1. RhCl(CO)2_ads + AlH3_ads → AlH3Cl_ads + Rh(CO)2_ads over Rh(111): harmonic transition-state theory on r2SCAN+rVV10//rev-vdW-DF2 (remark: the same calculation in rev-vdW-DF2 missed its lab check on barriers; a ligand is bound by another atom than usual; the slab's lower magnetic state isn't used) log10 of the backward rate constant in s⁻¹ (300 °C, per site at unit coverages) -0.8
2. Si44O66 model of amorphous SiOₓ with x = 1.5, reaction Si-Si + HCl → Si-Cl + H-Si of one molecule with one Si-Si bond, search over bonds of this kind, lowest result: rev-vdW-DF2 on r2SCAN+rVV10 geometries (remark: the same calculation in r2SCAN+rVV10 missed its lab check on reaction energies; the glass is a bond-switching model) reaction energy (from the free gas and the empty glass, negative if favourable) -0.95 eV
3. Cr at the coincidence-site interface formed by joining Cu(111) to Ru(0001), Γ = 1/0.72 atoms/nm², 13:12 interface supercell, twisted by 16.1°, Ru lattice strained -2.7% and -2.7%: RPBE (remark: the same calculation in r2SCAN missed its lab check; an idealized interface, with no sites tried inside the Ru; the conductor would break within itself first) Rice-Wang change in the work of separation per solute atom (negative if embrittling) (solute on the Cu fracture surface) 0.41 eV
4. Hf [P63/mmc], interstitial Be: r2SCAN meta-GGA magnetic moment of Be 0 μB, relaxation volume 12.9 Å³, shortest Be-Hf distance 2.35 Å
5. HfZrO4 [Pc], H-Sc pair (H(i)–Sc(Hf)), polar orthorhombic, layer-by-layer Hf/Zr ordering on (001), defect charge -1, total spin 1/2, defect point group ≈ C1: PBEsol on HSE06 geometries (remark: this charge is never the stable one) net spin on all the H atoms 0.17 electrons, net spin on all the Hf atoms 0.11 electrons, net spin on all the O atoms 0.28 electrons, net spin on all the Sc atoms 0.01 electrons, net spin on all the Zr atoms 0.44 electrons
6. CaAu2 [Imma], single-crystalline, (111) top surface, in-plane current with I ⟂ [1-10], specularity parameter p = 0 at all surfaces: r2SCAN + a Boltzmann size-effect model (remark: not checked against measurements; its bulk resistivity comes from a calculation that missed its lab check) square-wire resistivity at 295 K (5 nm wide) 40.5 μΩ cm, square-wire resistivity at 295 K (10 nm wide) 26.4 μΩ cm, square-wire resistivity at 295 K (20 nm wide) 19.1 μΩ cm
7. clean Cu(111), surface Cu atom (bonded to 9 Cu, and to O of the adsorbate; 0.1 Å above the adsorbate-free surface's top heavy atom) beside intact adsorbed 2,2,6,6-tetramethyl-3,5-heptanedione (enol), adsorbate coverage of 0.67 per nm²: r2SCAN+rVV10 shortest bond length Cu-Cu 2.53 Å, longest bond length Cu-Cu 2.57 Å, bond length Cu-O (to the adsorbate) 2.34 Å
8. O vacancy decorated with 2 H atoms near the amorphous ZrO2/amorphous Al2O3 interface, depth in a-Al2O3 = 0.1 Å, relative to interface 1: r2SCAN meta-GGA (remark: one site in one model; shallow levels aren't counted; the passivant doesn't stay bonded at the defect; the defect moves or rebonds away from this site; its depth differs with its charge) stable charge with the Fermi level at the VBM of amorphous ZrO2 4 e, stable charge with the Fermi level at the CBM of amorphous ZrO2 0.00 e
9. amorphous InGaZnO4 bearing 6.9 OH groups per square nanometer, surface O atom (bonded to H and In, and to Al of the adsorbate; level with the adsorbate-free surface's top heavy atom) beside the adsorbed product of the step O-H* + O-AlEt2* → (O)2AlEt* + C2H6 (earlier: AlEt3 monomer binds at O-H and loses Et as C2H6), adsorbate coverage of 0.86 per nm²: r2SCAN+rVV10 (remark: one small patch, and a learned potential made the glass; the surface is metastable, as it has a lower form; the product may have lower forms) bond length O-H 0.96 Å, bond length O-In 2.26 Å, bond length O-Al (to the adsorbate) 1.84 Å
10. TS2 of aqueous HF/HCl etching of the Si-N bond in Si(NH2)(OH)2-NH2, a silicon nitride cluster, 3 further explicit waters, etchant at 1 mol/L, its parts already together, associative path; at this point: 2 H transfers: B3LYP-D4/C-PCM Si-N distance (bond to the leaving group) 1.969 Å, magnitude of the imaginary frequency 586 cm-1
11. amorphous In-Ga-Zn-O (In:Ga:Zn = 2:3:1), In atom (neighbours O at 2.07, 2.09, 2.14, 2.15 and 2.46 Å; nearest metal In at 3.27 Å; 4.1 Å from the defect) at an O vacancy with one H 3.0 Å away (charge 0; as H on metal; the missing O was bonded to 2 Ga and 1 Zn; the metals nearest to the vacant site are Zn at 2.1 Å, In at 2.1 Å, In at 2.5 Å, Ga at 3.2 Å and Ga at 3.6 Å): HSE06 on r2SCAN geometries (remark: a learned potential made the glass; this form is never the stable one in HSE06) net s spin on the atom (in its PAW sphere) 0.003 electrons, net p spin on the atom (in its PAW sphere) 0.000 electrons, net d spin on the atom (in its PAW sphere) 0.000 electrons
12. amorphous In-Ga-Zn oxide (In:Ga:Zn = 1:1:2), O atom (bonded to 1 Ga and 3 Zn; 3.14 Å from the defect) at interstitial H (charge -1; as a hydroxyl; nearest metals Zn at 2.4 Å, Zn at 2.5 Å, Zn at 2.5 Å, Ga at 2.5 Å and Zn at 2.9 Å): HSE06 on r2SCAN geometries (remark: such values missed their lab check; a learned potential made the glass; it may ionize in a larger cell; metals trap two of the electrons, and in HSE06 such forms are almost never as stable as charge +1) quadrupole coupling C_Q of ¹⁷O 2.04 MHz
13. Nb in place of one Ti atom 2.2 Å below the Ti(0001) surface: r2SCAN+rVV10 on rescaled rev-vdW-DF2 geometries (remark: the same calculation in rev-vdW-DF2 missed its lab check on pure metals; magnetic, but relaxed without spin) substitution energy (Nb taken from solid Nb, Ti returned to solid Ti) 0.33 eV
14. short-circuited Au/PbTiO3/Au heterostructure (tetragonal P4mm film, all layers (001)-oriented), 16 cation planes thick, ending in TiO2 below and PbO above, fcc Au strained to fit the film, abrupt single-domain model, polarized toward the top interface: RPBE on r2SCAN+rVV10 geometries (remark: the same calculation in HSE06 missed its lab check; the electrode is strained by up to 5.7%; a band edge may be pinned at the Fermi level) electron barrier (interface that the polarization points away from) 1.04 eV, electron barrier (interface that the polarization points toward) 0.27 eV, hole barrier (interface that the polarization points away from) 0.70 eV, hole barrier (interface that the polarization points toward) 1.46 eV
15. H in place of one Ti atom 0.8 Å below the Si/Ti-terminated TiSi(210) surface, axes b < c < a, H sits at the side of the vacancy, whose formation is included: rev-vdW-DF2 (remark: this method missed its lab check on pure metals) substitution energy (H taken from gaseous ½ H2, Ti returned to solid Ti) 2.61 eV, segregation energy (from the like site 5.1 Å deep, negative if this site is favored) -0.58 eV
16. gas-phase insertion Ti(N(CH3)2)2Cl2 + SiCl2 → Ti(N(CH3)2)2(SiCl3)Cl: PBE0-D3(BJ)//ωB97X-D3(BJ) (remark: the same calculation in ωB97M-V missed its lab check on activation energies) activation enthalpy at 298 K (from separated reactants, singlet path) -50.1 kJ/mol
17. the gas-phase protolysis Co(Me-amd)2 + N2H4 → Co(Me-amd)(NH2NH) + HMe-amd, HMe-amd: N,N'-dimethylacetamidine, Me-amd: N,N'-dimethylacetamidinate: transition-state theory with Eckart tunneling on ωB97M-V//ωB97X-D3(BJ) (remark: this method missed its lab check on rates; in ωB97M-V at 300 °C it's limited by the products' separation, so only an upper bound; a ground state's spin is unsure; overstated, as the saddle lies below the reactants) log10 of the rate constant in cm³ molecule⁻¹ s⁻¹ (100 °C, high-pressure limit) -18.2, log10 of the rate constant in cm³ molecule⁻¹ s⁻¹ (200 °C, high-pressure limit) -15.8, log10 of the rate constant in cm³ molecule⁻¹ s⁻¹ (300 °C, high-pressure limit) -14.2, log10 of the rate constant in cm³ molecule⁻¹ s⁻¹ (400 °C, high-pressure limit) -13.2
18. surface decomposition of CH3CH* to CH3C* + H* on the Al termination of Ni2Al3(10-11): r2SCAN+rVV10//rev-vdW-DF2 (remark: not checked against measurements) reaction energy (each species adsorbed separately) -0.56 eV
19. lone titanium (Ti) atom on free-standing pristine monolayer 1H-WSe2, lattice stretched 4% in both in-plane directions: rev-vdW-DF2 on r2SCAN+rVV10 geometries (remark: the same calculation in r2SCAN+rVV10 missed its lab check; may not be converged) energy relative to the free atom (at the transition state for passing through) -2.05 eV
20. (2×1)-reconstructed Si(100) carrying one Br on every dimer atom, etch step (*Si)2SiBr2 + Cl(g) → (*Si)SiBr2Cl + *Si• (Cl• breaking the Si-Si back bond; once the site has reacted with 1 Br2), 1.18 nm² slab cell: r2SCAN+rVV10 (remark: not checked against measurements; includes the strain of a crowded layer; one ligand starts as a bridge to another atom; without the halogen atom's spin-orbit coupling) adsorption energy before reaction (negative if bound) -0.55 eV
21. interstitial hydrogen in amorphous indium tin oxide (In:Sn = 9:1), 153-atom supercell, sample 4: DD-PBE0 (remark: a learned potential made the glass; the activation energy is too high, to judge by measurements on In-Ga-Zn oxides) long-range migration barrier from the deepest site (charge +1) 1.14 eV
22. hafnon (HfSiO4), Cd on the Hf site (Cd(Hf)): r2SCAN with HSE06 band edges + a polaron self-interaction correction (remark: a charge may not be stable; the host's gap may be too narrow; the carriers probably lie mostly on the host's atoms) transition level above valence band (-1/-2) 1.49 eV, transition level below conduction band (-1/-2) 5.75 eV
23. HfBr2* → HfBr* + Br* on Hf/N-terminated HfN(100): harmonic transition-state theory on r2SCAN+rVV10//rev-vdW-DF2 (remark: the same calculation in rev-vdW-DF2 missed its lab check on barriers) log10 of the forward rate constant in s⁻¹ (200 °C) 1.3, log10 of the forward rate constant in s⁻¹ (300 °C) 3.3, log10 of the forward rate constant in s⁻¹ (400 °C) 4.7, log10 of the backward rate constant in s⁻¹ (300 °C, per site at unit coverages) 9.0
24. reaction Ir(C2H4)2(Cp)* + O* → Ir(C2H4)2* + cyclo[CH(O)CHCHCHCH]* on Ir(111) precovered with 5.0 O per nm², slab cell with a surface area of 1.61 nm²: r2SCAN+rVV10//rev-vdW-DF2 (remark: the same calculation in rev-vdW-DF2 missed its lab check on clean surfaces' barriers; the path may rise further; only an estimate, as no saddle converged) activation barrier from the separately adsorbed reactants 1.61 eV
25. gaseous GaCl2(NiPr2), name: dichloro(diisopropylamido)gallium: binary-encounter-Bethe (BEB) theory on Hartree-Fock orbitals with an ωB97M-V threshold (remark: this method missed its lab check) peak total electron-impact ionization cross section 25.8 Å²
26. hydroxylated wurtzite ZnO(0001), OH_br density = 5.6 nm⁻² (br = bridging), reaction OH* + phenol → OPh* + H2O (surface group's replacement), in-plane supercell area 1.08 nm²: HSE06-D3(BJ)//r2SCAN+rVV10 (remark: not checked against measurements; the polar slab has an unscreened field) adsorption energy before reaction (negative if bound) -1.09 eV, reaction energy (from the separated reactants to the separated products, at the best site found) -0.69 eV
27. gas-phase dissociation Ta(NEt)Br3 → Ta(NEt)Br2 + Br: CCSD(T)//ωB97X-D3(BJ) (remark: not checked against measurements) bond dissociation energy at 0 K 4.21 eV
28. gas-phase silylation TaH3Cp2 + Si2H6 → TaH2(SiH3)Cp2 + SiH4: ωB97M-V//ωB97X-D3(BJ) Eckart tunneling factor at the highest transition state (100 °C) 1, Eckart tunneling factor at the highest transition state (200 °C) 1, Eckart tunneling factor at the highest transition state (300 °C) 1, Eckart tunneling factor at the highest transition state (400 °C) 1
29. single nitrogen vacancy near the interface of fully strained Al0.5Ga0.5N on (0001)-oriented GaN, 3.5 Å into Al0.5Ga0.5N from interface 1, Ga-face GaN (0001) / Al0.5Ga0.5N, mixed 2 Al, 2 Ga coordination: HSE06 hybrid DFT (remark: one site in one model) net spin moment (charge state +1) 0.00 μB, shortest distance across the vacancy, Ga-Ga (charge state +1) 3.13 Å
30. one H atom filling a single Al vacancy 4.2 Å beneath the Al/Ru-terminated (110) facet of RuAl, H displaced to one side of the vacant site, energy includes forming the vacancy: BEEF-vdW on rescaled rev-vdW-DF2 geometries (remark: the same calculation in rev-vdW-DF2 missed its lab check on pure metals) substitution energy (H taken from gaseous ½ H2, Al returned to solid Al) 4.06 eV
31. InAlP2 [P-4m2], Rh on the In site (Rh(In)): DD-RSH-CAM (remark: less sure for a partly filled d or f shell) transition level above valence band (+1/0) 0.64 eV, transition level below conduction band (+1/0) 1.74 eV, transition level above valence band (0/-1) 1.02 eV, transition level below conduction band (0/-1) 1.36 eV, transition level above valence band (-1/-2) 1.99 eV, transition level below conduction band (-1/-2) 0.39 eV
32. zinc-blende GaSb [F-43m], Cu on Ga's site, charge -2: r2SCAN meta-GGA distance from Cu to Sb (the 4 nearest Sb) 2.52 Å, stretching force constant between Cu and Sb (the 4 nearest Sb) 4.4 eV/Å²